Computed values

crystal & space group & case & method & remark & surface energy [J/m2] & observed \\
\hline
WCu (0 1 0) surface & Cmme & 8.2 Å film & DFT (PBE) & doubtful: it includes the strain energy of another functional's geometry & 2.28 & - \\
NiAg$_3$ (1 1 1) surface & Pm$\bar{3}$m & 4.5 Å film & EAM (force field) & - & 1.01 & - \\
fcc cobalt (1 1 0) surface & - & 16.2 Å film & MEAM (force field) & - & 2.09 & Co (Fm-3m): mean surface energy 2.282 J/m² (high temperature, near melting point) \\
Pd & Fm-3m & (001) surface, 9.7 Å film & WC & doubtful: it includes the strain energy of another functional's geometry & 1.90 & Pd (fcc, Fm-3m): mean surface energy 2.1 J/m² \\
4H-elemental silver (0001) surface & - & 7.0 Å film & DFT (PBEsol) & - & 1.04 & Ag (Fm-3m): mean surface energy 1.14 J/m² \\
AlCu (0 0 1) surface & Pmmn & 20.7 Å film & PBE+D3(BJ) & doubtful: it includes the strain energy of another functional's geometry & 1.88 & - \\
B3 magnesium selenide (1 1 0) surface & - & 10.5 Å film & r2SCAN meta-GGA & - & 0.55 & - \\
quartz (silicon dioxide) & P3$_1$21 & (0001) facet, 12.7 Å film & DFT (PBEsol) & - & 2.40 & SiO2 (quartz, P3121): mean surface energy 0.78 J/m² (powder) \\
zinc-blende ZnSe & F-43m & (110) surface, 9.8 Å film & PET-OMat-S (machine-learned potential) & - & 0.31 & surface energy 0.6 J/m² ((110) face, fracture energy, fracture experiments) \\
hafnium orthosilicate (1 1 0) surface & I4$_1$/amd & 4.6 Å film & DFT-LDA & doubtful: it includes the strain energy of another functional's geometry & 1.79 & - \\
TiVWN$_3$ (0 1 0) surface & Amm2 & 5.7 Å film & PET-MAD-S 1.6 (machine-learned potential) & - & 3.09 & - \\
BP & R-3m & (11-20) surface, 9.7 Å film & r2SCAN+D3(BJ)-ATM & - & 2.29 & - \\
AuInTe$_2$ (11$\bar{2}$0) surface & P3m1 & 4.5 Å film & DFT-LDA & doubtful: it includes the strain energy of another functional's geometry & 0.26 & - \\
TaNb2 & Fmmm & (001) surface, 7.0 Å film & DFT (PBE) & - & 2.04 & - \\
WCoAl (0001) surface & P3$_1$12 & 8.5 Å film & PET-MAD-S 1.6 (machine-learned potential) & - & 1.98 & - \\
ordered Mg$_{0.25}$Cd$_{0.25}$Zn$_{0.5}$O (0 1 0) surface & Cm & 8.3 Å film & DFT (PBEsol) & - & 0.99 & - \\
InCu$_3$O$_2$ (0001) surface & R$\bar{3}$m & 9.7 Å film & DFT-LDA & doubtful: it includes the strain energy of another functional's geometry & 0.37 & - \\
NiCoPtAl3 & P4mm & (110) surface, 6.1 Å film & PET-OMat-S (machine-learned potential) & - & 1.60 & - \\
AgCuAl$_3$ (11$\bar{2}$0) surface & P3m1 & 4.2 Å film & DFT-LDA & doubtful: it includes the strain energy of another functional's geometry & 1.08 & - \\
BeCdZnSe3 & P3m1 & (11-20) surface, 4.0 Å film & DFT (PBEsol) & - & 0.26 & - \\
Ge$_3$C (11$\bar{2}$0) surface & P$\bar{6}$m2 & 3.6 Å film & revPBE & doubtful: it includes the strain energy of another functional's geometry & 0.11 & - \\
Hf$_4$PtCd (1 0 0) surface & C2/m & 17.3 Å film & DFT (PBE) & - & 2.53 & - \\
CdSiNSb (11$\bar{2}$0) surface & P3m1 & 5.9 Å film & DFT-LDA & doubtful: it includes the strain energy of another functional's geometry & 0.57 & - \\
TiMo (0 1 0) surface & Cmmm & 9.3 Å film & DFT (PBE) & - & 2.15 & - \\